Al3In3P5As (space group P1), Si substituting for In (SiIn) (site 2 of 3), 1/6 substitution; SCAN (remark: doubtful); net spin magnetization integrated over the cell: 0.442 μB; largest local magnetic moment (spin contribution): 0.065 μB
Al3PAsSb (space group P1), Ti substituting for Al (site 6 of 6), 1 in 24; r2SCAN+D3(BJ)-ATM; net spin magnetization integrated over the cell: 1 μB; largest local magnetic moment (spin contribution): 0.842 μB
MgCd4ZnTe6 (magnesium cadmium zinc telluride) (space group P3m1), Sb substituting for Te (SbTe) (site 5 of 6), dopant: Sb, 4.17%; hybrid DFT (HSE06) (remark: doubtful: a missing or small moment may come from starting with too little spin, or none); net spin magnetization integrated over the cell: 0.000 μB; largest local magnetic moment (spin contribution): 0.000 μB
MgC2 (magnesium carbide) (space group P42/mnm), Ru substituting for Mg (RuMg), dopant: Ru, 25%; DFT (PBEsol) (remark: doubtful); net spin magnetization integrated over the cell: 0.369 μB; largest local magnetic moment (spin contribution): 0.250 μB
monoclinic Gd2O3 (space group C2/m), Ta substituting for Gd (site 1 of 3), 1 in 12; DFT (r2SCAN) (remark: doubtful); net spin magnetization integrated over the cell: 75 μB; largest local magnetic moment (spin contribution): 6.733 μB
ordered GaP0.75Sb0.25 (space group I-42m), neutral vacant P site (VP) (site 1 of 2), 32 atoms per supercell; MS0 (remark: doubtful); net spin magnetization integrated over the cell: 0.333 μB; largest local magnetic moment (spin contribution): 0.047 μB
TlSnCl3 (thallium tin chloride) (space group R3c), In substituting for Sn (InSn), 1/6 substitution; DFT (r2SCAN) (remark: doubtful: the moment doesn't fit the electron count, so bands are partly filled on this k-mesh); net spin magnetization integrated over the cell: 0.778 μB; largest local magnetic moment (spin contribution): 0.292 μB
OsCsNO3 (space group Pnma), Cl substituting for O (ClO) (3-fold site), 1/12 substitution; DFT (r2SCAN); net spin magnetization integrated over the cell: 1 μB
HInO2 (space group P213), Cd substituting for In, 1 in 8; DFT-LDA; net spin magnetization integrated over the cell: 1 μB; largest local magnetic moment (spin contribution): 0.169 μB
CaLa2CoO6 (calcium lanthanum cobalt oxide) (space group R-3), neutral vacant La site (VLa), 30 atoms per supercell; r2SCAN+rVV10; net spin magnetization integrated over the cell: 6 μB
TlMnAsI6 (space group P312), neutral As-on-I antisite, 27-atom cell; DFT (PBEsol); net spin magnetization integrated over the cell: 13 μB; largest local magnetic moment (spin contribution): 4.424 μB
MnNa2P2O7 (space group P-1), Cd substituting for Na (CdNa) (5-fold site), 1/8 substitution; hybrid DFT (HSE06) (remark: doubtful: two programs disagree under PBEsol); net spin magnetization integrated over the cell: 21 μB
sigma-Ni2P2O7 (space group P21/c), neutral Ni vacancy, 44-atom cell; BEEF-vdW (remark: not the ground state); net spin magnetization integrated over the cell: 14.05 μB; largest local magnetic moment (spin contribution): 1.734 μB
BaSn2O3 (barium tin oxide) (space group C2/c), As substituting for O (AsO) (site 2 of 2), 1/18 substitution; r2SCAN+D3(BJ); net spin magnetization integrated over the cell: 1 μB; largest local magnetic moment (spin contribution): 0.231 μB
Mo3VTe8 (space group P-6m2), neutral Mo vacancy (site 1 of 2), 36-atom cell; rVV10 (remark: doubtful: the moment doesn't fit the electron count, so bands are partly filled on this k-mesh); net spin magnetization integrated over the cell: 2.558 μB; largest local magnetic moment (spin contribution): 1.012 μB
Lu2Te3 (lutetium telluride) (space group Fddd), neutral vacant Lu site (VLu) (site 2 of 2), 40 atoms per supercell; hybrid DFT (HSE06) (remark: doubtful); net spin magnetization integrated over the cell: 0.250 μB; largest local magnetic moment (spin contribution): 0.034 μB
Ni3In (space group P63/mmc), Sn substituting for Ni, 1 in 18; r2SCAN+rVV10 (remark: doubtful); net spin magnetization integrated over the cell: 0.000 μB
Rb2LiVF6 (rubidium lithium vanadium fluoride) (space group Fm-3m), Co substituting for vanadium (Co_V), 1/4 substitution; DFT-LDA; net spin magnetization integrated over the cell: 8.512 μB; largest local magnetic moment (spin contribution): 2.749 μB
ordered Ga0.875Al0.125P0.875As0.125 (space group Cm), neutral vacant P site (VP) (site 5 of 7), 32 atoms per supercell; DFT-LDA (remark: doubtful); net spin magnetization integrated over the cell: 0.000 μB; largest local magnetic moment (spin contribution): 0.000 μB
Cd5HgS2Te4 (space group P3m1), As substituting for Te (site 4 of 4), 1 in 12; PBEsol+D3(BJ) (remark: doubtful); net spin magnetization integrated over the cell: 0.164 μB; largest local magnetic moment (spin contribution): 0.032 μB
CdSe (cadmium selenide) (space group Fm-3m), Gd substituting for Cd (GdCd), 1/16 substitution; HSE03; net spin magnetization integrated over the cell: 7 μB; largest local magnetic moment (spin contribution): 7.002 μB
ordered Sn0.25Ge0.75O2 (space group Cmmm), N substituting for O (NO) (site 1 of 3), 1/16 substitution; DFT (r2SCAN); net spin magnetization integrated over the cell: 1 μB; largest local magnetic moment (spin contribution): 0.616 μB
ordered WSSe0.5Te0.5 (space group P3m1), neutral vacant S site (VS) (site 3 of 4), 36 atoms per supercell; hybrid DFT (HSE06); net spin magnetization integrated over the cell: 0.000 μB; largest local magnetic moment (spin contribution): 0.000 μB
KPbP (potassium lead phosphide) (space group P63mc), C substituting for P (CP), dopant: C, 12.5%; DFT (PBEsol) (remark: doubtful); net spin magnetization integrated over the cell: 0.333 μB; largest local magnetic moment (spin contribution): 0.182 μB